DFT results

With ωB97X-D3(BJ), we obtain for the prereaction complex for the ligand exchange Ir(CH3)F5(g) + Al(CH3)3(g) → Ir(CH3)2F4(g) + Al(CH3)2F(g) (quartet) a r(Ir–F) of the scissile bond of 2.27 Å, a MBO of the Ir–F bond that breaks in the reaction of 0.14, a r(Al–C) of the scissile bond of 2.36 Å, a MBO of the Al–C bond that breaks in the reaction of 0.46, a distance between the Ir and C atoms that become bonded in the reaction of 3.99 Å and an Ir-C Mayer bond order (bond formed by the reaction) of 0.00.

Calculations on the metathesis reaction IrHF5 + BH3 → IrH2F4 + BH2F in the gas phase with ωB97X-D3(BJ) yield an Ir–F interatomic distance for the bond that reacts in the first reactant of 1.91 Å, an Ir-F Mayer BO (reacting bond, reactant 1) of 0.77, an Ir Hirshfeld charge (first reactant) of 0.77 e, a B–H bond length (reacting bond, second reactant) of 1.20 Å, a Mayer bond order of the reacting B-H bond in the second reactant of 0.98 and a Hirshfeld charge at the B center of the second reactant of 0.18 e.